DFT results

crystal & symmetry & case & theory & remark & result \\
\hline
(001)-oriented GaCu$_6$O$_8$ surface & Immm & - & r2SCAN+U+rVV10 & may be polar & surface energy per unit area 1.1 J/m² \\
CsSi9P3 & Pmmn & - & r2SCAN+rVV10 & - & volume 22 Å³/atom \\
Bi$_2$Mg$_5$Te$_2$ & P-3m1 & - & r2SCAN+rVV10 & - & magnetic moment 0.0 μB/atom \\
Rh$_7$Lu$_4$Ge$_6$ & Im-3m & - & r²SCAN & - & formation enthalpy -1.0 eV atom⁻¹ \\
Ca2ZrO4 & Pbam & - & HSE & - & computed direct band gap 5.47 eV \\
(001)-oriented Al$_2$NaKTe$_2$S$_2$ surface & C2/c & atoms: as cut & r2SCAN+rVV10 & - & ionization potential (semilocal DFT) 5.23 eV; depth of the conduction band minimum below the vacuum level in semilocal DFT 2.71 eV \\
Sc$_5$CoS$_4$ & I4/m & - & r²SCAN & - & density 3.77 g/cm³; energy relative to the most stable decomposition products 84 meV per atom; E$_{coh}$ 5.34 eV atom⁻¹; DOS at the Fermi level 0.12 per eV per atom \\
NdKTe$_2$ & R-3m & - & r²SCAN & - & G-modulus 18 GPa; Young's modulus E 44 GPa \\
Ge$_3$Mo$_2$O$_9$ & P-1 & - & r2SCAN+U & - & maximum on-site magnetic moment 1.48 Bohr magnetons; saturation magnetisation μ_0M_s 0.00 T; energy by which FM order is favored over the best competing order -347 meV per magnetic atom \\
BiYOS$_2$ & P4/nmm & - & HSE & - & computed E$_{gap}$ 1.1 eV \\
Ca4SnAs4 & P-421c & - & r2SCANh & - & magnetic moment 0.0 μB/atom \\
BaSnAs2 & I4/mcm & (112) surface & r²SCAN & - & work function 3.6 eV \\